V_Si + 2 H near the HfO2/Si(001) interface, 3.1 Å inside the Si from interface 1, where its top (001) surface meets HfO2
functional: HISS
remark: one site in one model; includes a wider rearrangement of the stack; the carrier is trapped on other atoms nearby; not checked against measurements
binding energy of 2 H relative to free atoms (positive = bound), in charge state +1 before and after: 5.01 eV

one Ag adatom on the Ta(110) surface biaxially compressed by 3%
functional: transition-state theory on RPBE with r2SCAN+rVV10's prefactor
remark: not checked against measurements
k_hop per path along the easiest direction (T = 25 °C): 2e+08 s⁻¹
k_hop per path along the easiest direction (T = 100 °C): 1.1e+09 s⁻¹
k_hop per path along the easiest direction (T = 250 °C): 8.1e+09 s⁻¹
k_hop per path along the easiest direction (T = 400 °C): 2.4e+10 s⁻¹

the reaction MoH2Cp2* → MoH2(cyclo[CCHCHCHCH])(Cp)* + H* on Si-terminated tetragonal MoSi2(112) precovered with 7.3 H per nm², 1.65 nm² cell
functional: RPBE//rev-vdW-DF2
transition-state energy relative to the gas-phase reactant: 1.49 eV

zinc-blende indium(III) phosphide, Ga substituting for P, charge 0, spin 1, about C3v symmetry, nucleus: In with 4 P at 2.55 to 2.56 Å, 6.55 Å from the atom with the most spin, mean of 3 alike
functional: DD-PBE0 on HSE06 geometries
remark: the ground state is unsure
Voronoi spin population of the atom: 0.007 electrons